Simulation summary

Task: estimate the r2SCAN result for a (1 0 1)-oriented tetragonal Ca3Al2O6 surface (I4/mmm, no. 139) (AlO-terminated, with O beneath).
Answer: surface energy σ 1.06 J m⁻²

Task: estimate the r2SCAN+rVV10 result for a (10-10)-oriented trigonal Sr3Se2S surface (P-3m1, no. 164) (terminated by Se (out of SrSe), with Sr (out of SrSe) and SrS beneath).
Answer: surface energy σ 1.16 J m⁻²

Q: What does r2SCAN give for a (11-20)-oriented rhombohedral CdAl4P4Se surface (R3m, no. 160) (CdAl4P4Se-terminated, with CdAl4P4Se beneath)?
A: The surface energy σ is 0.81 J m⁻².

Task: estimate the r2SCAN result for a (0 1 1)-oriented orthorhombic KAsO3 surface (P2_12_12_1, no. 19) (KO-terminated, with KO and O beneath).
Answer: surface energy σ 0.29 J m⁻²

Q: What does r2SCAN give for the (10-11) surface of LuCuO2 (P63/mmc) (ending in half a plane of Lu over O)?
A: The surface energy σ is 1.25 J m⁻².

Task: estimate the r2SCAN+rVV10 result for a (0 1 0)-oriented orthorhombic In2Se surface (Pnnm, no. 58) (terminated by half a layer of In, with Se, In, In, Se, In, In, Se, In, In, Se and 2 In beneath).
Answer: surface energy σ 0.33 J m⁻²

Q: What does r2SCAN give for a (0 0 1)-oriented CaAl2O4-II surface (terminated by 2 O, with O beneath)?
A: The surface energy σ is 1.69 J m⁻².

Task: estimate the r2SCAN result for a (10-10)-oriented hexagonal PrMgPt surface (P-62m, no. 189) (Pr-terminated, with Pt beneath).
Answer: surface energy σ 1.13 J m⁻²

Q: What does r2SCAN give for a (2 1 0)-oriented orthorhombic VCoP surface (Pnma, no. 62) (P-terminated, with V beneath)?
A: The surface energy σ is 2.06 J m⁻².

Q: What does r2SCAN give for a (0 1 0)-oriented orthorhombic BaRhIn3 surface (Cmmm, no. 65) (Ba-terminated, with 2 In beneath)?
A: The surface energy σ is 0.60 J m⁻².

Task: estimate the r2SCAN result for a (2 0 1)-oriented orthorhombic Ce2NiB10 surface (Pbam, no. 55) (terminated by 2 B, with B beneath).
Answer: surface energy σ 1.76 J m⁻²

Q: What does r2SCAN give for a (10-10)-oriented trigonal Na2PtC2 surface (P-3m1, no. 164) (Na-terminated, with PtC2 beneath)?
A: The surface energy σ is 0.35 J m⁻².

Task: estimate the r2SCAN+rVV10 result for the (20-1) surface of Ba3NiAu (C2/m) (ending in Ba over Ba, Ba and Ni).
Answer: surface energy σ 0.30 J m⁻²

Q: What does r2SCAN give for the (10-1) surface of BiCuMgS3 (P21/m) (ending in Bi over S)?
A: The surface energy σ is 0.56 J m⁻².

Q: What does r2SCAN give for the (010) surface of Ba2Pd5Ge4 (Cmce) (ending in Pd over Ba)?
A: The surface energy σ is 1.02 J m⁻².

Task: estimate the r2SCAN+rVV10 result for the (100) surface of BiSbTe3 (P21/m) (ending in Te over SbTe).
Answer: surface energy σ 0.38 J m⁻²